Computed values

Crystal	Symmetry	Case	Functional	Result
CaRuO3	Pnma	(001)-oriented surface, 7.9 Å film	HSEsol	net magnetic moment μ 0.40 μ_B/atom
inverse spinel Mg2TiO4	Imma	-	GGA-PBEsol	cell length a 5.929 Å; unit-cell edge length b 5.960 Å; unit-cell parameter c 8.472 Å
Sr2CaPt4Ga3	P-4m2	-	r²SCAN	N(E) within ~0.4 eV of E_F 0.464 states/eV per atom
Mg3Ni2Ga	Fd-3m	point defect Mg_Ni⁰, 24-atom cell	r²SCAN	N(E) within ~0.4 eV of E_F 0.409 states/eV per atom